compound	symmetry	system	method	remark	result	lab value
Mg5Rh4Ga2	P-1	(001) surface plane, t_film = 22.4 Å	DFT-PBEsol	-	surface energy 1.73 J/m²	-
CuAuB2S4	P1	-	WC	doubtful: it includes the strain energy of another functional's geometry	energy of mixing from CuBS2 and AuBS2 in the P21 structure 10.37 meV/atom	-
FrNa2AsS4	I-42m	(100) surface plane, t_film = 7.2 Å	DFT-r2SCAN	-	ionization energy 5.75 eV	-
MgCd3SSe3	Cm	-	PET-MAD-S 1.6 (machine-learned potential)	-	lowest optical phonon at the zone centre (negative if imaginary) 40.39 cm⁻¹	-
CaMnFeSi2	I-4m2	(100) surface, 7.7 Å film	DFT-r2SCAN	-	work function 3.97 eV	-
Hg4S2SeTe	I-42m	neutral S vacancy defect, 32 atoms per supercell, pure elements as reference	PET-MAD-S 1.6 (machine-learned potential)	-	formation energy 1.13 eV	-
Sr2TeBr2	P-3m1	-	DFT-PBEsol	doubtful: it relaxed to a cell whose proportions differ from the given one's by over 8%	calculated band gap 2.77 eV	-
TiPt9Pd2	P4/mmm	Ni-on-Pd substitution, site fraction 1/4	DFT-r2SCAN	-	density of states within about 0.4 eV of the Fermi level 1.041 states/eV per atom; spin polarisation near the Fermi level -9.89 %; net spin moment of the cell 1.885 μB; largest spin moment on one atom 1.051 μB	-
AgAuTe	C2/m	(001) surface plane, t_film = 11.1 Å	DFT-HSE06	doubtful: it includes the strain energy of another functional's geometry	surface energy 0.21 J/m²	-
In6NP4As	P3m1	Ge-on-In substitution (site 2 of 6), site fraction 1/18	vdW-DF3-opt2	doubtful: it includes the strain energy of another functional's geometry	substitution energy 0.61 eV	-
MoSeTe	Imm2	S-on-Se substitution (site 2 of 2), site fraction 1/8	DFT-HSE06	doubtful: it includes the strain energy of another functional's geometry	substitution energy -0.27 eV	-
BaTiNiAs2	I-4m2	-	DFT-HSE06	-	calculated widest gap near the Fermi level 0.488 eV; calculated gap between filled and empty levels 0.488 eV	-
RhAuIn4	P4/mmm	(101) surface, 11.1 Å film	DFT-PBEsol	-	density of states within about 0.2 eV of the Fermi level 0.520 states/eV per atom	-
AlGa3PAs2Sb	P1	-	GFN1-xTB (tight binding)	-	shear modulus (Hill average) 28.85 GPa; Young's modulus (Hill average) 74.89 GPa; highest zone-centre vibration of the computed cell 372.1 cm⁻¹; energy of mixing from Ga4PAs2Sb and Al4PAs2Sb in the I-4 structure -26.56 meV/atom; Poisson's ratio (Hill average) 0.298; Vickers hardness (empirical estimate) 4.356 GPa	-
Ti4MnSe8	I-4m2	neutral Se vacancy (3-fold site), 26-atom cell, from the pure elements	DFT-r2SCAN	doubtful	formation energy 2.31 eV	-
hR24-tungsten triboride	R-3m	P-on-B substitution, site fraction 1/24	optB88-vdW	-	density of states within about 0.4 eV of the Fermi level 0.173 states/eV per atom	-
LaZnRhGe2	I-4m2	(100) surface plane, t_film = 6.2 Å	DFT-PBEsol	-	work function 3.87 eV	-
CsAuH3	I4/mmm	-	PET-MAD-S 1.6 (machine-learned potential)	-	formation energy -0.22 eV per atom	-
PdNiCuGa	I-4m2	Sn-on-Ga substitution, site fraction 1/8	DFT-r2SCAN	-	lattice constant a 3.856 Å; lattice constant c 6.876 Å; mean distance from the doped site to its 12 nearest neighbours 2.680 Å; change in volume per atom 1.641 %	-
Zr2Sn3S7Se3	Cm	two-dimensional (2D) nanosheet, 2 layers thick	HISS	-	ionization energy 7.08 eV	-
BaCdOPo	P63mc	(11-20) surface plane, t_film = 11.1 Å	HISS	-	ionization energy 5.08 eV	-
diiron silicide (Fe2Si)	P4/mmm	-	BEEF-vdW	doubtful: it includes the strain energy of another functional's geometry	formation energy -0.28 eV per atom	Fe2Si (phase not stated): formation enthalpy = -77.9 kJ/mol, or -0.269 eV/atom
Zr4CN2O	Cmmm	-	DFT-HSE06	-	volume 12.2 Å³ per atom	-
ZrBrCl	R3m	two-dimensional (2D) nanosheet, 2 layers thick	N12-SX	doubtful	electron affinity 3.15 eV	-